Calculated properties

Compound & System & Theory & Remark & Result \\
\hline
H$_2$O* dissociation to OH* and H* on the Mo(321) surface at a Cp precoverage of 2.4 nm⁻² & 1.67 nm² of surface per periodic cell & r2SCAN+rVV10//rev-vdW-DF2 & the same calculation in rev-vdW-DF2 missed its lab check on clean surfaces' barriers; the layer has a lower arrangement that the search missed & activation barrier from the adsorbed reactant 0.42 eV \\
Ir(hfac)(CO)$_2$* → Ir(hfac)(CO)* + CO* on Ir(111) + 23.0 B/nm² & 1.61 nm² cell, hfac: hexafluoroacetylacetonate & RPBE//rev-vdW-DF2 & the surface itself rearranges; the layer rearranges into a higher form than its reference, and a lower one may exist; the layer has a lower arrangement that the search missed; the search may have missed a lower arrangement of the layer & activation barrier from the adsorbed reactant 0.86 eV \\
reaction HI* → H* + I* on Ru(0001) precovered with 1.3 dmbd per nm² & 1.59 nm² cell, dmbd: 2,3-dimethylbutadiene & RPBE//rev-vdW-DF2 & - & activation barrier from the adsorbed reactant 0.23 eV; reverse activation barrier from the separately adsorbed products 2.51 eV \\
reaction AlH(N(CH3)2)2* → AlH(N(CH3)2)* + N(CH3)2* on Al-terminated NiAl(100) & - & RPBE//rev-vdW-DF2 & - & activation barrier from the adsorbed reactant 0.82 eV; energy of the transition state relative to the gas-phase reactant -1.13 eV \\
the reaction Hf(N(CH3)2)2CpN* → Hf(N(CH3)2)2(Cp)* + N* on Hf/N-terminated HfN(100) & - & RPBE//rev-vdW-DF2 & only an estimate, as no saddle converged & activation barrier from the adsorbed reactant 2.39 eV \\
Si$_3$H$_8$* → SiH$_3$SiHSiH$_3$* + H* on CoSi(100) (Co/Si-terminated) with 0.6 nm⁻² of preadsorbed 1,4-diisopropyl-1,4-diazabutadiene & 1.56 nm² cell, iPr-dad: 1,4-diisopropyl-1,4-diazabutadiene & optB88-vdW//rev-vdW-DF2 & the same calculation in rev-vdW-DF2 missed its lab check on clean surfaces' barriers; an adsorbate has partly split; an adsorbed state may be short-lived; it may split as it lands & activation barrier from the adsorbed reactant 0.32 eV \\
elementary step Zr(C$_2$H$_5$)F$_3$* → Zr(C$_2$H$_4$)F$_3$* + H* on D0₂₃-type ZrAl$_3$(110) with Al termination & - & r2SCAN+rVV10//rev-vdW-DF2 & the same calculation in rev-vdW-DF2 missed its lab check; the barrier may be too low, as DFT didn't follow the whole path & activation barrier from the adsorbed reactant 0.58 eV \\
decomposition of ScCl$_3$* to ScCl$_2$* + Cl* over Al/Sc-terminated Al$_3$Sc(111) in the presence of coadsorbed CH$_3$CH(CH$_2$)CH$_3$ (3.4 nm⁻²) & 1.16 nm² of surface per periodic cell & optB88-vdW//rev-vdW-DF2 & the same calculation in rev-vdW-DF2 missed its lab check on clean surfaces' barriers; the layer rearranges into a higher form than its reference, and a lower one may exist; the saddle has no imaginary mode on a rigid slab & activation barrier from the adsorbed reactant 0.48 eV \\
reaction Ir(cyclo[CCH2CH2CHCHCH2CH2CH])(EtCp)* → Ir(EtCp)* + cyclo[CCH2CH2CHCHCH2CH2CH]* on Si-terminated IrSi(011) (axes b < a < c) & - & RPBE//rev-vdW-DF2 & the barrier may be far too high, as the path may not begin at the reactant's lowest pose & activation barrier from the adsorbed reactant 1.23 eV \\
CHCCHCHCCH(ads) → CHCCHCHCC(ads) + H(ads) on the Rh(100) surface & - & r2SCAN+rVV10//rev-vdW-DF2 & the same calculation in rev-vdW-DF2 missed its lab check & activation barrier from the adsorbed reactant 0.73 eV; energy of the transition state relative to the gas-phase reactant -6.64 eV \\
reaction (Cp)* → cyclo[CCHCHCHCH]* + H* on Si-terminated NiSi2(111) precovered with 7.8 O per nm² & 1.15 nm² of surface per periodic cell & RPBE//rev-vdW-DF2 & the surface itself rearranges; the layer rearranges into a lower form than its reference; the layer has a lower arrangement that the search missed; counts from the reactant's rearranged layer; the search may have missed a lower arrangement of the layer; may include a further rebuilding of the surface & activation barrier from the adsorbed reactant 1.59 eV \\
reaction Al(N(CH3)2)Cl2* → Al(N(CH3)2)Cl* + Cl* on Al/Cu-terminated η2-CuAl(001) (axes b < c < a) & - & optB88-vdW//rev-vdW-DF2 & the same calculation in rev-vdW-DF2 missed its lab check & activation barrier from the adsorbed reactant 0.34 eV; energy of the transition state relative to the gas-phase reactant -2.40 eV \\
SiCl$_2$F$_2$* → SiClF$_2$* + Cl* on the Si-terminated Mo$_5$Si$_3$(110) surface & - & r2SCAN+rVV10//rev-vdW-DF2 & the same calculation in rev-vdW-DF2 missed its lab check & activation barrier from the adsorbed reactant 0.57 eV; energy of the transition state relative to the gas-phase reactant 0.20 eV \\
the reaction Si3H8* → SiH3SiH2SiH2* + H* on Ni/Si-terminated NiSi(111) precovered with 1.9 (EtCp) per nm² & 1.54 nm² cell & rev-vdW-DF2 & this method missed its lab check on clean surfaces' barriers; a lower path, on which other bonds change too, may exist & activation barrier from the adsorbed reactant 0.67 eV; reverse activation barrier from the separately adsorbed products 1.85 eV; energy of the transition state relative to the gas-phase reactant 0.03 eV \\
Al(CH$_3$)F$_2$(ads) → Al(CH$_3$)F(ads) + F(ads) on the Pt(111) surface & - & rev-vdW-DF2 & this method missed its lab check; a bond is so stretched that an adsorbate may be little more than its pieces; the top lies below the separated reactants or products & activation barrier from the adsorbed reactant 1.36 eV \\
dissociation of adsorbed Al(CH$_3$)F into adsorbed Al(CH$_3$) and F on the Al/Ru-terminated RuAl(110) surface & - & RPBE//rev-vdW-DF2 & the top lies below the separated reactants or products & activation barrier from the adsorbed reactant 0.42 eV \\